{"formula": "rhombohedral ordered SnS1.75Te0.25", "sg": "R3m", "xc": "DFT (LDA)", "formation energy [eV per atom]": -0.42}
{"formula": "orthorhombic Nb2Ru5Ir", "sg": "Amm2", "xc": "hybrid DFT (HSE06)", "formation energy [eV per atom]": -0.31}
{"formula": "KAlO2", "sg": "P63/mmc", "expt.": "KAlO2 (Pbca): formation enthalpy = -1141 kJ/mol (298 K)", "xc": "hybrid DFT (HSE06)", "remark": "doubtful: it includes the strain energy of another functional's geometry", "formation energy [eV per atom]": -2.42}
{"formula": "tetragonal Ga2SiS", "sg": "I-42d", "xc": "PET-OMat-S (machine-learned potential)", "formation energy [eV per atom]": -0.27}
{"formula": "tetragonal Rb2TeF4Br2", "sg": "I4/mmm", "xc": "DFT (LDA)", "remark": "doubtful: it includes the strain energy of another functional's geometry", "formation energy [eV per atom]": -2.15}
{"formula": "monoclinic Cs2Al2P2S", "sg": "C2/m", "xc": "PET-OMat-S (machine-learned potential)", "formation energy [eV per atom]": -0.80}
{"formula": "trigonal SrMg2AsSb", "sg": "P3m1", "xc": "DFT (r2SCAN)", "formation energy [eV per atom]": -1.03}
{"formula": "rhombohedral Cd3SnS3Se", "sg": "R3m", "xc": "BEEF-vdW", "remark": "doubtful: it includes the strain energy of another functional's geometry", "formation energy [eV per atom]": -0.50}
{"formula": "stannite-type CuZn2GaS4", "xc": "TM", "formation energy [eV per atom]": -0.67}
{"formula": "tetragonal VMnCd", "sg": "I4mm", "xc": "SCAN+rVV10", "formation energy [eV per atom]": 0.21}
{"formula": "trigonal RbLi2ScP2", "sg": "P-3m1", "xc": "AM05", "formation energy [eV per atom]": -0.78}
{"formula": "Ca3STe2", "sg": "P-3m1", "xc": "r2SCAN+D3(BJ)", "remark": "doubtful: it includes the strain energy of another functional's geometry", "formation energy [eV per atom]": -2.10}
{"formula": "CuPd2Sn", "sg": "Fm-3m", "xc": "DFT (r2SCAN)", "formation energy [eV per atom]": -0.39}
{"formula": "rhombohedral ordered Ga0.5In0.5As", "sg": "R-3m", "xc": "PET-MAD-S 1.6 (machine-learned potential)", "formation energy [eV per atom]": -0.07}
{"formula": "Cu2SiS3", "sg": "Cmc21", "xc": "DFT (r2SCAN)", "formation energy [eV per atom]": -0.57}
{"formula": "InRuAs", "sg": "P-62m", "xc": "DFT (r2SCAN)", "formation energy [eV per atom]": 0.13}